Simulation summary

Compound, Symmetry, System, Method, Remark, Electron effective mass m* [m0]
K2CaC2O6, R-3m, -0.5% biaxial strain in the (0001) plane, DFT (LDA), -, 1.00
monoclinic Zr3Ge3N8, C2, (100) in-plane biaxial strain of -0.5%, DFT (LDA), -, 0.66
monoclinic Lu4AlNbO10, Cc, (100) in-plane biaxial strain of -2.4%, DFT-PBE, doubtful, 6.43
trigonal Cu2InScO4, P-31m, -, DFT-PBE, -, 0.62